compound, case, functional, remark, 0 K thermochemical threshold energy [eV]
gas-phase dissociative electron attachment e⁻ + SbCl2(OtBu) → SbCl(OtBu)⁻ + Cl, -, CCSD(T)//ωB97X-D3(BJ), not checked against measurements, 1.94
gas-phase ion-pair formation e⁻ + CoH(cod) → CoH⁻ + cod⁺ + e⁻, "cod: 1,5-cyclooctadiene", ωB97M-V//ωB97X-D3(BJ), not checked against measurements; a ground state's spin is unsure, 9.52
the gas-phase dissociative electron attachment e⁻ + SbCl3(thf) → SbCl2(thf)⁻ (as loosely held pieces) + Cl, thf: tetrahydrofuran, CCSD(T)//ωB97X-D3(BJ), not checked against measurements, 1.54
gas-phase dissociative ionization e⁻ + GeEt2Cl2 → GeEtCl2⁺ + C2H5 + 2 e⁻, -, CCSD(T)//ωB97X-D3(BJ), not checked against measurements, 10.84
gas-phase dissociative electron attachment e⁻ + SiMe2F(NHSiMe3) → SiMe2(NHSiMe3) + F⁻, -, CCSD(T)//ωB97X-D3(BJ), not checked against measurements, 3.63
the gas-phase dissociative electron attachment e⁻ + VPhCl3 → VPhCl2 + Cl⁻, -, r2SCAN-D4//ωB97X-D3(BJ), not checked against measurements, 0.18
the gas-phase dissociative ionization e⁻ + SiMe(NMe2)3 → SiMe(NMe2)2 + NMe2⁺ (rearranged) + 2 e⁻, -, r2SCAN-D4//ωB97X-D3(BJ), not checked against measurements, 9.78
the gas-phase dissociative electron attachment e⁻ + Sc(SMe)3 → Sc(SMe)2 + SMe⁻, -, B2GP-PLYP-D3(BJ)//ωB97X-D3(BJ), not checked against measurements, 2.20
gas-phase ion-pair formation e⁻ + Sn(OH)(iPr-amd) → Sn(OH)⁻ + iPr-amd⁺ (rearranged) + e⁻, "iPr-amd: N,N'-diisopropylacetamidinato", B2GP-PLYP-D3(BJ)//ωB97X-D3(BJ), not checked against measurements, 8.37
gas-phase ion-pair formation e⁻ + CoCp(chd) → CoCp⁻ + chd⁺ + e⁻, "chd: 1,3-cyclohexadiene", PBE0-D3(BJ)//ωB97X-D3(BJ), not checked against measurements; the double hybrid and the other functionals disagree; a structure keeps a stray imaginary mode, 9.38
the gas-phase dissociative ionization e⁻ + SeH(NEt2) → SeH + NEt2⁺ (rearranged) + 2 e⁻, -, r2SCAN-D4//ωB97X-D3(BJ), not checked against measurements, 7.05
gas-phase dissociative ionization e⁻ + RhCp(CO)(thf) → RhCp(CO) + THF⁺ + 2 e⁻, thf: tetrahydrofuran, ωB97M-V//ωB97X-D3(BJ), not checked against measurements; a ground state's spin is unsure, 10.21